Simulation summary

| Crystal | Symmetry | Method | G [GPa] | Elastic modulus (E) [GPa] | Poisson ratio | Theoretical density [g/cm³] | Inverse volume compressibility [GPa] | Universal anisotropy | measured |
|---|---|---|---|---|---|---|---|---|---|
| Co4IrAl5 | P4/mmm | r2SCAN meta-GGA | 131 | 321 | 0.23 | 7.91 | 196 | 0.22 | - |
| C6H8KN5O2 | C2/c | r2SCAN+rVV10 | 6.0 | 16.0 | 0.34 | 1.58 | 14.0 | 2.8 | - |
| La3CoGe | P21/m | r2SCAN meta-GGA | 13.0 | 35.7 | 0.37 | 6.75 | 45.2 | 2.6 | - |
| Al2 Pb1 S4 | Cccm | r2SCAN meta-GGA | 23.1 | 58.2 | 0.26 | 3.95 | 38.1 | 0.89 | Al2 Pb1 S4 (tetragonal): density 4.17 g/cm³ (directly measured, not X-ray) |
| Cr1 S6 Sc1 Y2 | P21/c | r2SCAN meta-GGA | 44.1 | 113 | 0.28 | 3.85 | 84.5 | 0.42 | - |
| Co2 F5 | Cc | r2SCAN+U | 29.8 | 76.8 | 0.29 | 4.33 | 53.8 | 0.82 | - |
| CrGe | Amm2 | r2SCAN meta-GGA | 71.7 | 167 | 0.16 | 6.39 | 81.5 | 0.12 | - |
| Cu1 Ni2 Pt1 Sc4 | R-3m | r2SCAN meta-GGA | 49.6 | 131 | 0.32 | 7.01 | 119 | 0.00 | - |
| Ba(BF4)2 (barium tetrafluoroborate) | C2/m | r2SCAN meta-GGA | 15.2 | 40.6 | 0.34 | 3.72 | 39.6 | 6.0 | - |
| Cu2Fe2Ge4O13 | P21/m | r2SCAN+U | 47.1 | 121 | 0.29 | 4.87 | 87.1 | 0.74 | - |
| Tm3Cu4Ge4 | Immm | r2SCAN meta-GGA | 76.9 | 188 | 0.22 | 9.41 | 112 | 0.09 | - |
| Ta2FeRu5B2 | P4/mbm | r2SCAN meta-GGA | 157 | 398 | 0.27 | 12.4 | 290 | 0.02 | - |